Computed values

| crystal | space group | theory | result |
|---|---|---|---|
| SrRh6SiAs3 | P-6m2, hexagonal | r2SCAN meta-GGA | main component V_zz of the EFG tensor at As 5.16 ×10²¹ V/m²; electric field gradient asymmetry η at the arsenic nucleus 0.67; As quadrupolar coupling constant C_Q (absolute value) 38.8 MHz; highest ν_NQR(As) 20.8 MHz |
| CaY2Ni4Ga2 | C2/m | r2SCAN meta-GGA | main component V_zz of the EFG tensor at Ga 10.3 ×10²¹ V/m²; electric field gradient asymmetry η at the gallium nucleus 0.26; Ga quadrupolar coupling constant C_Q (absolute value) 42.5 MHz; highest ν_NQR(Ga) 21.5 MHz |
| Rh4Pd2Sn2B | I4/mmm, tetragonal | r2SCAN meta-GGA | main component V_zz of the EFG tensor at Rh -5.18 ×10²¹ V/m²; electric field gradient asymmetry η at the rhodium nucleus 0.00; main component V_zz of the EFG tensor at Pd -4.44 ×10²¹ V/m²; electric field gradient asymmetry η at the palladium nucleus 0.00; Pd quadrupolar coupling constant C_Q (absolute value) 70.9 MHz; highest ν_NQR(Pd) 21.3 MHz |
| Li2RaMnV2O8 | P-3, trigonal | r2SCAN+U | main component V_zz of the EFG tensor at Mn -0.92 ×10²¹ V/m²; electric field gradient asymmetry η at the manganese nucleus 0.01; Mn quadrupolar coupling constant C_Q (absolute value) 7.38 MHz; highest ν_NQR(Mn) 2.21 MHz; main component V_zz of the EFG tensor at V 1.77 ×10²¹ V/m²; electric field gradient asymmetry η at the vanadium nucleus 0.00 |